Calculated properties

We ran rev-vdW-DF2 on AlHF$_2$_ads on platinum (111) and found that its shortest Al–Pt bond length between adsorbate and surface is 2.56 angstrom, its Al–F bond distance in the adsorbate is 1.71 angstrom and its Al–H bond distance in the adsorbate is 1.59 angstrom.